Within r²SCAN+rVV10, a freestanding ZrO2 membrane with (100) faces and 6 cation layers, derived from the polar oIII polymorph (Pca2_1) (polarization along c, 1×2 supercell of 51 Å², unpassivated, 1 Ta on Zr sites and 1 N on O sites, dopants at the surface cation layer) (remark: this method missed its lab check; the doped film is only metastable with the dopants in the middle) is found to have a segregation energy relative to the film midplane, with E_seg < 0 meaning segregation is favourable of -0.566 eV per Ta.